Calculated properties

compound; space group; case; functional; result
tricalcium aluminate; I4/mmm; -; r²SCAN+rVV10; computed Kane energy at the minimum direct band gap 0.00 eV
Cd1 Te3 Zn2; Cc; -; r²SCAN; computed Kane energy at the minimum direct band gap 13.83 eV
Al2 As1 Cu1 Se2; I-4m2; -; r²SCAN; computed Kane energy at the minimum direct band gap 1.56 eV
Cl1 Cr1 La1 O4; C2/m; -; r²SCAN+U; "computed Kane energy at the minimum direct band gap 0.00 eV; computed energy of the absorption threshold above the fundamental gap 0.50 eV; birefringence at 589 nm 0.227; real part of the complex refractive index at 589 nm 2.33"
Be1 Te2 Zn1; P-4m2; -; r²SCAN+rVV10; computed Kane energy at the minimum direct band gap 0.83 eV
ordered Cd0.75Zn0.25Te; I-42m; -; r²SCAN; computed Kane energy at the minimum direct band gap 12.99 eV
In2Se3; P-3m1; -; r²SCAN; computed Kane energy at the minimum direct band gap 0.46 eV
In1 S6 Sb3; Cmc2_1; -; r²SCAN+rVV10; computed Kane energy at the minimum direct band gap 0.89 eV
zinc telluride; -; gap: G0W0, wavelength: 589, thickness: 100; r²SCAN; computed Kane energy at the minimum direct band gap 15.00 eV
AgNpSe2; P21/c; -; r²SCAN; computed Kane energy at the minimum direct band gap 0.01 eV
Br2 Cl3 Mo1; P-1; -; r²SCAN+U+rVV10; "computed Kane energy at the minimum direct band gap 0.05 eV; computed energy of the absorption threshold above the fundamental gap 0.12 eV"
Ca3 Mo1 O6; R-3; -; r²SCAN; computed Kane energy at the minimum direct band gap 0.00 eV
BABF; P-62c; -; r²SCAN; computed Kane energy at the minimum direct band gap 0.00 eV
Cu1 O8 W2 Zn1; P1; gap: HSE06, wavelength: 589, thickness: 100; r²SCAN+U; computed Kane energy at the minimum direct band gap 0.01 eV
Ga2 Mg1 N4 Si1; Pmn2_1; -; r²SCAN; computed Kane energy at the minimum direct band gap 3.85 eV
ordered Sc0.5Al0.5N; Pna2_1; -; r²SCAN; computed Kane energy at the minimum direct band gap 0.07 eV